Simulation summary

HAlO2 (space group Cm, monoclinic) (with the lattice vectors of HCrO2) was studied in DFT-PBEsol, where its average nearest-neighbor distance equals 1.373 angstrom and its mean bond length between the Al site and its 6 nearest neighbours equals 1.947 angstrom. Within PBE+D3(BJ), SnSTe (space group P-6m2, hexagonal) (with the lattice vectors of ReSTe) is found to have an average nearest-neighbor distance of 2.779 angstrom and a mean bond length between the Sn site and its 6 nearest neighbours of 2.802 angstrom. Within DFT-PBEsol, CdCaS2O8 (space group Amm2, orthorhombic) (uniaxially strained by +2.4% along [100], zero transverse strain) is found to have an average nearest-neighbor distance of 1.635 angstrom, a d_min(O–first shell) of 1.483 angstrom and a d_max from O to its first coordination shell of 1.496 angstrom. Within DFT-PBE, Hf2Zr3O10 (space group I4/mmm) (+2.25% biaxial strain in the (001) plane, other dimensions held) is found to have an average nearest-neighbor distance of 2.238 angstrom, a d_min(O–first shell) of 2.235 angstrom and a d_max from O to its first coordination shell of 2.247 angstrom. high-temperature clinoenstatite (MgSiO3) (space group C2/c) (+1.5% biaxial strain in the (001) plane, other dimensions held) was studied in DFT-PBE, where its average nearest-neighbor distance equals 1.717 angstrom, its d_min(Si–first shell) equals 1.614 angstrom and its d_max from Si to its first coordination shell equals 1.683 angstrom. Bi2AsSe3 (space group P3m1, trigonal) (with the lattice vectors of Bi2SbSe3) was studied in PBE+D3(BJ), where its average nearest-neighbor distance equals 2.871 angstrom and its avg. 1NN shell distance (As site) equals 2.825 angstrom. HfZr2Nb2N5 (space group Cm) (+3% uniaxial strain along [010], other dimensions held) was studied in DFT-PBEsol, where its average nearest-neighbor distance equals 2.197 angstrom, its d_min(Hf–first shell) equals 2.159 angstrom and its d_max from Hf to its first coordination shell equals 2.294 angstrom. InNa (space group Pmmn, orthorhombic) (with the lattice vectors of NaCd) was studied in DFT-PBEsol, where its average nearest-neighbor distance equals 3.112 angstrom and its mean bond length between the In site and its 12 nearest neighbours equals 3.250 angstrom. RuSi2 (space group Fm-3m) (on the lattice of CoSi2) was studied in DFT-PBEsol, where its average nearest-neighbor distance equals 2.301 angstrom and its mean bond length between the Ru site and its 8 nearest neighbours equals 2.301 angstrom. Ni3CoSi8 (space group Pmmm, orthorhombic) (+3.38% [001]/[100] shear strain) was studied in DFT (LDA), where its average nearest-neighbor distance equals 2.292 angstrom and its d_min(Si–first shell) equals 2.281 angstrom. Within PBE+D3(BJ), LaBi2CuSe5 (space group P3m1, trigonal) (with the lattice vectors of CuBi2InSe5) is found to have an average nearest-neighbor distance of 2.774 angstrom and a mean bond length between the La site and its 6 nearest neighbours of 2.937 angstrom. Within rev-vdW-DF2, Ge2BiSbTe5 (space group P3m1, trigonal) (with the lattice vectors of Ge2VSbTe5) is found to have an average nearest-neighbor distance of 2.945 angstrom and a mean bond length between the Bi site and its 6 nearest neighbours of 3.102 angstrom.